| compound | case | functional | remark | isotropic ¹⁷O hyperfine constant a_iso [MHz] | principal ¹⁷O HFCC (smallest in magnitude) [MHz] | ¹⁷O hyperfine principal value (intermediate in magnitude) [MHz] | ¹⁷O hyperfine principal value (largest in magnitude) [MHz] |
|---|---|---|---|---|---|---|---|
| amorphous In-Ga-Zn oxide (In:Ga:Zn = 2:1:3) | O atom (neighbours Zn at 2.04 Å (which has 5 O), In at 2.07 Å (3 O), In at 2.18 Å (6 O), In at 2.27 Å (6 O); 2.77 Å from the defect) at an O vacancy (charge +1; the missing O was bonded to 1 In and 2 Zn; nearest metals In at 1.4 Å, Zn at 2.5 Å, Zn at 2.8 Å, In at 3.0 Å and Zn at 3.2 Å) | LAK on r2SCAN geometries | not checked against measurements; a learned potential made the glass; this form is never the stable one in HSE06 | -46.4 | -31.6 | -32.6 | -75.0 |
| a-GaZnO (Ga:Zn = 1:5) | O atom (neighbours Zn at 1.91 Å (which has 4 O), Zn at 1.92 Å (5 O), Zn at 1.96 Å (4 O), Zn at 2.22 Å (5 O); 2.51 Å from the defect) at interstitial H (charge 0; as H on metal; nearest metals Zn at 1.8 Å, Zn at 1.8 Å, Zn at 2.7 Å, Zn at 2.9 Å and Zn at 2.9 Å) | DFT-r2SCAN | a learned potential made the glass; this form is never the stable one in HSE06 | -16.0 | -0.5 | -0.7 | -46.9 |